{"formula": "orthorhombic Cu2GeS2Te", "sg": "Imm2", "case": "uniaxial strain ε = -1% along [010]", "xc": "SevenNet-l3i5 (machine-learned potential)", "strain energy Es [meV atom⁻¹]": 0.429, "longitudinal stress in uniaxial tension (+) or compression (−) [GPa]": -0.643}
{"formula": "tetragonal mercury zinc sulfide (HgZn4S5)", "sg": "I-4", "case": "biaxially strained by +1.6% in the (001) plane", "xc": "r2SCAN+SOC", "strain energy Es [meV atom⁻¹]": 2.647, "average in-plane stress (σxx + σyy)/2 (tensile > 0) [GPa]": 1.268}
{"formula": "orthorhombic sodium lead iodide (Na2PbI4)", "sg": "Cmmm", "case": "biaxially strained by -2.4% in the (001) plane", "xc": "LDA", "strain energy Es [meV atom⁻¹]": 4.058, "average in-plane stress (σxx + σyy)/2 (tensile > 0) [GPa]": -0.801}
{"formula": "In3AlP3As", "sg": "Amm2", "case": "+1.2% biaxial strain in the (010) plane", "xc": "CHGNet 0.3.0 (machine-learned potential)", "strain energy Es [meV atom⁻¹]": 1.030, "average in-plane stress (σxx + σyy)/2 (tensile > 0) [GPa]": 0.540}
{"formula": "hexagonal CdSe", "case": "biaxially strained by -0.5% in the (11-20) plane", "xc": "PET-OMat-S (machine-learned potential)", "strain energy Es [meV atom⁻¹]": 0.325, "average in-plane stress (σxx + σyy)/2 (tensile > 0) [GPa]": -0.342}
{"formula": "stannite Cu2ZnSiTe4", "case": "biaxially strained by -1.2% in the (100) plane", "xc": "PBEsol", "strain energy Es [meV atom⁻¹]": 1.795, "average in-plane stress (σxx + σyy)/2 (tensile > 0) [GPa]": -0.934}
{"formula": "tetragonal copper zinc hafnium sulfide (Cu2ZnHfS4)", "sg": "I-42m", "case": "biaxially strained by +0.8% in the (001) plane", "xc": "r2SCAN", "strain energy Es [meV atom⁻¹]": 0.657, "average in-plane stress (σxx + σyy)/2 (tensile > 0) [GPa]": 0.665}
{"formula": "CaSn2Sb", "sg": "P4/mmm", "case": "-4.5% biaxial strain in the (001) plane, other dimensions held", "xc": "PET-OMat-S (machine-learned potential)", "strain energy Es [meV atom⁻¹]": 36.41, "average in-plane stress (σxx + σyy)/2 (tensile > 0) [GPa]": -5.181}
{"formula": "tetragonal In2AlAsSb2", "sg": "I-4m2", "case": "biaxially strained by +4.5% in the (001) plane", "xc": "PBEsol", "strain energy Es [meV atom⁻¹]": 24.04, "average in-plane stress (σxx + σyy)/2 (tensile > 0) [GPa]": 2.682}
{"formula": "BaIn2TeSe3", "sg": "C2", "case": "-3% biaxial strain in the (100) plane, other dimensions held", "xc": "PET-OMat-S+D3(BJ) (machine-learned potential)", "strain energy Es [meV atom⁻¹]": 12.16, "average in-plane stress (σxx + σyy)/2 (tensile > 0) [GPa]": -2.177}
{"formula": "tetragonal Mg3BN3", "sg": "P4/mmm", "case": "+3% biaxial strain in (001), no Poisson relaxation", "xc": "rMS-RPBEl", "strain energy Es [meV atom⁻¹]": 15.11, "average in-plane stress (σxx + σyy)/2 (tensile > 0) [GPa]": 7.169}
{"formula": "tetragonal Be2SSe", "sg": "P-4m2", "case": "uniaxial strain ε = -0.8% along [110]", "xc": "r2SCAN", "strain energy Es [meV atom⁻¹]": 0.387, "longitudinal stress in uniaxial tension (+) or compression (−) [GPa]": -0.913}
{"formula": "rhombohedral scandium indium aluminum nitride (ScIn2AlN4)", "sg": "R3m", "case": "biaxially strained by +2% in the (0001) plane", "xc": "PET-MAD-S 1.6+D3(BJ) (machine-learned potential)", "strain energy Es [meV atom⁻¹]": 13.22, "average in-plane stress (σxx + σyy)/2 (tensile > 0) [GPa]": 9.252}
{"formula": "half-Heusler TaFeSb", "case": "+2.4% biaxial strain in (111), no Poisson relaxation", "xc": "PET-OMat-S (machine-learned potential)", "strain energy Es [meV atom⁻¹]": 23.08, "average in-plane stress (σxx + σyy)/2 (tensile > 0) [GPa]": 8.285}
{"formula": "B2 CoAl", "sg": "Pm-3m", "case": "+1.2% shear strain between [110] and [001]", "xc": "PET-MAD-S 1.6 (machine-learned potential)", "strain energy Es [meV atom⁻¹]": 0.784, "τ_shear [GPa]": 1.904}
{"formula": "monoclinic Tl3TeBr", "sg": "C2/m", "case": "+3% biaxial strain in (100), no Poisson relaxation", "xc": "SevenNet-l3i5 (machine-learned potential)", "strain energy Es [meV atom⁻¹]": 7.073, "average in-plane stress (σxx + σyy)/2 (tensile > 0) [GPa]": 0.875}
{"formula": "alpha-Ga2O3", "sg": "R-3c", "case": "biaxially strained by -1.2% in the (10-10) plane", "xc": "PBEsol", "strain energy Es [meV atom⁻¹]": 3.257, "average in-plane stress (σxx + σyy)/2 (tensile > 0) [GPa]": -4.519}
{"formula": "rhombohedral barium bismuth niobium oxide (Ba2BiNbO6)", "sg": "R-3", "case": "biaxially strained by +1% in the (0001) plane", "xc": "PBEsol", "strain energy Es [meV atom⁻¹]": 2.215, "average in-plane stress (σxx + σyy)/2 (tensile > 0) [GPa]": 2.293}
{"formula": "hcp Ag", "sg": "P63/mmc", "case": "+4.5% shear strain between [0001] and [11-20]", "xc": "EAM (force field)", "strain energy Es [meV atom⁻¹]": 3.273, "τ_shear [GPa]": 1.367}
{"formula": "orthorhombic BiN2F5", "sg": "Immm", "case": "shear strain of +3.6% between the [010] and [100] directions", "xc": "rVV10", "strain energy Es [meV atom⁻¹]": 0.519, "τ_shear [GPa]": 0.270}
{"formula": "NaLiAg2HfS4", "sg": "P-42m", "case": "+2% biaxial strain in the (001) plane, other dimensions held", "xc": "SCAN", "strain energy Es [meV atom⁻¹]": 4.894, "average in-plane stress (σxx + σyy)/2 (tensile > 0) [GPa]": 1.614}
{"formula": "tetragonal intermetallic WMo8", "sg": "I4/mmm", "case": "+3.6% biaxial strain in (100), no Poisson relaxation", "xc": "PET-MAD-S 1.6 (machine-learned potential)", "strain energy Es [meV atom⁻¹]": 57.06, "average in-plane stress (σxx + σyy)/2 (tensile > 0) [GPa]": 16.13}
{"formula": "trigonal In6As5N", "sg": "P31m", "case": "biaxially strained by -1% in the (10-10) plane", "xc": "PBEsol", "strain energy Es [meV atom⁻¹]": 1.699, "average in-plane stress (σxx + σyy)/2 (tensile > 0) [GPa]": -1.102}
{"formula": "β1-Cu3Al", "sg": "Fm-3m", "case": "uniaxial strain ε = -0.75% along [111]", "xc": "PET-OMat-S (machine-learned potential)", "strain energy Es [meV atom⁻¹]": 0.568, "longitudinal stress in uniaxial tension (+) or compression (−) [GPa]": -1.957}